DFT results

| Formula | Space group | Case | Functional | Remark | Surface formation energy [J m⁻²] |
|---|---|---|---|---|---|
| calcium fluorotitanate (CaTiF6) | C2/m | (100) face, 12.3 Å thick film | SCAN+rVV10 | doubtful: it includes the strain energy of another functional's geometry | 0.38 |
| (010)-oriented YScN2 surface | C2/m | 5.0 Å thick film | DFT-r2SCAN | - | 2.81 |
| (001)-oriented Sc2InN3 surface | Cmcm | 9.1 Å thick film | PET-OMAD-S+D3(BJ) (machine-learned potential) | - | 1.68 |
| (10-10)-oriented TaIrCo surface | P63/mmc | 7.3 Å thick film | DFT-PBEsol | - | 2.81 |
| (11-20)-oriented HfPdNiAl surface | P-6m2 | 10.4 Å thick film | DFT (LDA) | doubtful: it includes the strain energy of another functional's geometry | 2.19 |
| scandium orthotantalate (ScTaO4) | Pmn21 | (010) face, 12.6 Å thick film | DFT-HSE06 | - | 0.90 |
| VCo4Al5 | P4/mmm | (110) surface, 5.9 Å film | r²SCAN+rVV10 | doubtful | 2.40 |
| La3Au2Ag3 | P-62m | (10-10) surface, 6.4 Å film | PET-MAD-S 1.6 (machine-learned potential) | - | 1.14 |